Within DFT (PBEsol), hexagonal HfB2 (-3% uniaxial strain along [0001]) is found to have an average lateral strain of 0.635 %.
Sr2H3I (P-3m1, #164) (+2% uniaxial strain along [1-100]) was studied in DFT (PBE), where its average lateral strain equals -0.523 %.
SiO2 (P6222) (+1.5% uniaxial strain along [1-100]) was studied in DFT (PBEsol), where its average lateral strain equals -0.493 %.
Within DFT (PBE), YInN2 (P4/nmm, #129) (-1.6% uniaxial strain along [110]) is found to have an average lateral strain of 0.419 %.
Ca2TiSiO6 (P4/mmm, #123) (-0.5% uniaxial strain along [110]) was studied in DFT (PBEsol), where its average lateral strain equals 0.112 %.
ZnSnO3 (R3c, #161) (-0.75% uniaxial strain along [0001]) was studied in DFT (PBE), where its average lateral strain equals 0.192 %.
Ga3AsSb2 (P3m1) (+2.4% uniaxial strain along [1-100]) was studied in DFT (PBEsol), where its average lateral strain equals -0.578 %.
Mo2Se3Te (P3m1) (+2.4% uniaxial strain along [11-20]) was studied in PBE+D3(BJ), where its average lateral strain equals -0.466 %.
Mn2As (P4/nmm, #129) (+1.2% uniaxial strain along [110]) was studied in DFT (PBEsol), where its average lateral strain equals -0.250 %.
HfSSe (P3m1, #156) (-1% uniaxial strain along [11-20]) was studied in PBE+D3(BJ), where its average lateral strain equals 0.173 %.
CsSbP2O8 (P-3, #147) (-0.8% uniaxial strain along [0001]) was studied in DFT (PBEsol), where its average lateral strain equals 0.136 %.
NbWS2Te2 (P3m1, #156) (-1% uniaxial strain along [1-100]) was studied in PBE+D3(BJ), where its average lateral strain equals 0.160 %.
Within DFT (PBEsol), Pd3AuCu4 (Pmm2, #25) (-3% uniaxial strain along [001]) (remark: doubtful) is found to have an average lateral strain of 1.071 %.
YSc2InN4 (I4/mmm, #139) (-3% uniaxial strain along [110]) was studied in DFT (PBE), where its average lateral strain equals 0.686 %.
Pb2ZrTiO6 (R3m) (-1% uniaxial strain along [0001]) was studied in DFT (PBEsol), where its average lateral strain equals 0.236 %.
Within DFT-LDA, CrNiAs (P-62m, #189) (-1.5% uniaxial strain along [11-20]) is found to have an average lateral strain of 0.502 %.